* rhombohedral Bi2Se3 [R-3m, rhombohedral], at p = 3 GPa: PBE+D3 frequency of the lowest Γ-point optical mode (negative values denote imaginary frequencies) 50.73 cm-1
* Ga2NP [Amm2, orthorhombic]: r2SCAN+rVV10 E_form 0.03 eV atom⁻¹
* VN [P6_3/mmc, hexagonal], biaxial ε∥ = +0.5%, (0001) plane: PBE lattice parameter a 2.765 angstrom, c-axis lattice parameter 10.57 angstrom, crystallographic density Dx 6.165 g cm⁻³, average nearest-neighbor distance 2.068 angstrom, shortest V nearest-neighbour distance 2.065 angstrom, distance from V to its farthest first-shell neighbor 2.080 angstrom [lab value: unstrained VN (NaCl type, Fm-3m): density = 6.101 g/cm³ (powder, 302 K, X-ray diffraction)]
* wurtzite BN, uniaxial strain ε = +1% along [1-100]: GFN1-xTB (tight binding) strain energy 1.577 meV atom⁻¹, σ (uniaxial, tension positive) 8.516 GPa